{"formula": "monoclinic Bi₂O₆Ru", "sg": "No. 12", "xc": "DFT (PBEsol)", "formation energy from the elements [eV per atom]": -1.2}
{"formula": "orthorhombic H₂OSe", "sg": "No. 29", "xc": "HSE06+D3", "computed minimum vertical band gap [eV]": 3.490, "directionally averaged hole effective mass (harmonic mean) [m0]": 1.922}
{"formula": "tetragonal BaLa₄Y₄", "sg": "No. 139", "xc": "DFT (PBEsol)", "remark": "doubtful", "average nearest-neighbour interatomic distance [angstrom]": 3.547}
{"formula": "CdMnSi", "sg": "P4/nmm", "xc": "HSE06 hybrid DFT", "remark": "not the ground state", "average DOS within approximately ±0.2 eV of the Fermi level [states/eV per atom]": 0.335, "degree of spin polarisation around EF [%]": -26.63, "max. atomic spin moment ms [μ_B]": 4.183}
{"formula": "rhombohedral CdCsO₆P₃", "sg": "No. 146", "xc": "DFT-LDA", "computed minimum vertical band gap [eV]": 3.200}
{"formula": "monoclinic Se₃Sn₄Te", "sg": "No. 6", "case": "same cell size and shape as Ge₄Se₃Te", "xc": "DFT-LDA", "computed band gap Eg [eV]": 0.0}
{"formula": "TiMoN", "sg": "I41md", "case": "+2% uniaxial strain along [110]", "xc": "r2SCAN meta-GGA", "volume per atom [Å^3/atom]": 12}
{"formula": "trigonal HfP₂Sb₂Zr₃", "sg": "No. 156", "xc": "rMGGAC", "average DOS within approximately ±0.2 eV of the Fermi level [states/eV per atom]": 0.236}
{"formula": "rhombohedral O₁₂Sc₆W", "sg": "No. 148", "case": "+2% [1-100] uniaxial strain, lateral dimensions fixed", "xc": "DFT (PBEsol)", "remark": "doubtful", "effective mass of electrons [m0]": 4.17}
{"formula": "BaCaSn2O6", "sg": "Amm2", "xc": "DFT (PBEsol)", "computed band gap Eg [eV]": 1.1}
{"formula": "MnAu2In", "sg": "Pmmm", "xc": "MACE-MPA-0 (machine-learned potential)", "volume per atom [Å^3/atom]": 18}
{"formula": "tetragonal CuGa₂PSe₂", "sg": "No. 119", "xc": "HSE06 hybrid DFT", "lowest photon energy hν with α ≥ 10 μm⁻¹ [eV]": 2.466, "reflectance R at λ = 589 nm [%]": 27.32, "refractive index at 589 nm": 3.173, "imaginary part of the refractive index at 589 nm": 0.223, "refractive index at 193 nm": 2.696, "imaginary part of the refractive index at 193 nm": 2.290}
{"formula": "MnP-type palladium monogermanide", "xc": "mBEEF", "formation energy from the elements [eV per atom]": -0.6}
{"formula": "tetragonal BaO₉Sr₂Ti₃", "sg": "No. 123", "xc": "LDA+U", "volume per atom [Å^3/atom]": 12}
{"formula": "triclinic C₇H₁₆F₃NO₃S", "sg": "No. 2", "xc": "r2SCAN+rVV10", "remark": "doubtful: the cell isn't fully relaxed", "effective mass of electrons [m0]": 1.10}
{"formula": "orthorhombic As₂B₃Ga₃N₄", "sg": "No. 38", "xc": "r2SCAN+D3(BJ)", "volume per atom [Å^3/atom]": 14}